We ran r2SCAN on HSE06 geometries on a N dopant on an O site neighboring a Si dopant on a Ga site in indium gallium zinc oxide (InGaZnO4) (P2/m, no. 10) (Ga and Zn ordered in rows, charge +1, spin 1/2, on the O site with 2 Ga and 2 Zn at a mean 2.03 Å, about C1 symmetry, nucleus: O with 1 Si at 1.69 Å and 3 In at 2.27 to 2.32 Å, 2.6 Å from the atom with the most spin) (remark: in a test radical the isotropic part was over 25% off the all-electron value) and found that its isotropic part of the ¹⁷O hyperfine tensor is -10.9 MHz and its b(¹⁷O) in A∥ = a + 2b is -7.75 MHz.

We ran HSE06 hybrid DFT on Zr on Si's site next to interstitial O in alpha-quartz SiO2 (P3221) (charge +2, spin 1, about C1 symmetry, nucleus: O with 1 O at 1.22 Å and 1 Si at 1.91 Å, 1.22 Å from the atom with the most spin) and found that its isotropic part of the ¹⁷O hyperfine tensor is -45.0 MHz, its b(¹⁷O) in A∥ = a + 2b is 33.6 MHz, its ¹⁷O nuclear quadrupole coupling e²Qq/h is -10.1 MHz, its ηQ is 0.22, its site spin magnetisation (Voronoi-cell integration) is 0.712 electrons and its s-projected spin magnetization within the atom's PAW sphere is 0.014 electrons.

We ran PBEsol on HSE06 geometries on Ru on Hf's site in monoclinic HfO2 (P21/c) (charge 0, spin 1, about C1 symmetry, nucleus: O with 1 Ru at 1.95 Å and 2 Hf at 2.07 to 2.09 Å, 1.95 Å from the atom with the most spin) and found that its isotropic part of the ¹⁷O hyperfine tensor is -2.01 MHz, its b(¹⁷O) in A∥ = a + 2b is -4.84 MHz, its ¹⁷O nuclear quadrupole coupling e²Qq/h is -4.37 MHz and its site spin magnetisation (Voronoi-cell integration) is 0.054 electrons.

When an interstitial N atom in bixbyite In2O3 (Ia-3, no. 206) (charge +1, spin 1, about C1 symmetry, nucleus: O with 4 In at 2.16 to 2.26 Å, 2.78 Å from the atom with the most spin) is calculated with DD-PBE0 on HSE06 geometries, the isotropic part of the ¹⁷O hyperfine tensor is -6.65 MHz, the b(¹⁷O) in A∥ = a + 2b is -2.20 MHz, the ¹⁷O nuclear quadrupole coupling e²Qq/h is 2.10 MHz and the site spin magnetisation (Voronoi-cell integration) is 0.040 electrons.

When interstitial O in alpha-Al2O3 (R-3c) (charge +2, spin 1, about C1 symmetry, nucleus: O with 4 Al at 1.91 to 2.18 Å and 1 O at 2.11 Å, 2.11 Å from the atom with the most spin) is calculated with DD-PBE0 on HSE06 geometries (remark: a lower, rearranged state exists; the ground state is unsure), the isotropic part of the ¹⁷O hyperfine tensor is -29.3 MHz, the b(¹⁷O) in A∥ = a + 2b is -55.9 MHz, the ¹⁷O nuclear quadrupole coupling e²Qq/h is -10.9 MHz and the site spin magnetisation (Voronoi-cell integration) is 0.686 electrons.

When Cu on Zn's site next to a vacancy of Zn in wurtzite ZnO (P63mc) (charge +1, spin 2, about C1 symmetry, nucleus: O with 3 Zn at 2.01 Å, 5.11 Å from the atom with the most spin) is calculated with HSE06 hybrid DFT (remark: the ground state is unsure; sensitive to the k-mesh), the isotropic part of the ¹⁷O hyperfine tensor is -13.7 MHz, the b(¹⁷O) in A∥ = a + 2b is -31.6 MHz, the ¹⁷O nuclear quadrupole coupling e²Qq/h is -13.3 MHz, the ηQ is 0.01, the site spin magnetisation (Voronoi-cell integration) is 0.854 electrons and the s-projected spin magnetization within the atom's PAW sphere is 0.013 electrons.

When a Cu dopant on a Hf site in ordered Hf0.5Zr0.5O2 (Pc, no. 7) (polar orthorhombic phase, Hf and Zr in alternate (001) planes, charge +2, spin 3/2, about C1 symmetry, nucleus: O with 1 Zr at 2.22 Å, 1 Hf at 2.25 Å and 1 O at 2.50 Å, with the most spin) is calculated with DD-PBE0 on HSE06 geometries (remark: a lower, rearranged state exists), the isotropic part of the ¹⁷O hyperfine tensor is -15.4 MHz, the b(¹⁷O) in A∥ = a + 2b is -42.7 MHz, the ¹⁷O nuclear quadrupole coupling e²Qq/h is -15.1 MHz and the site spin magnetisation (Voronoi-cell integration) is 0.908 electrons.

We ran PBEsol on HSE06 geometries on an Al dopant on a Si site in hafnon (HfSiO4) (charge +1, spin 1, about C2 symmetry, nucleus: O with 1 Si at 1.63 Å and 2 Hf at 2.11 to 2.32 Å, 2.79 Å from the atom with the most spin, mean of 2 alike) (remark: a lower, rearranged state exists; not a gapped ground state in this method) and found that its isotropic part of the ¹⁷O hyperfine tensor is -1.20 MHz, its b(¹⁷O) in A∥ = a + 2b is -2.20 MHz, its ¹⁷O nuclear quadrupole coupling e²Qq/h is 2.36 MHz and its site spin magnetisation (Voronoi-cell integration) is 0.037 electrons.